First-principles data

r2SCAN meta-GGA run on Co5NiCu4 (space group P3m1) finished: cell volume per atom = 11 Å³ per atom
MS-PBEl run on BiIrF6 (space group R-3) finished: electron effective mass = 0.88 m0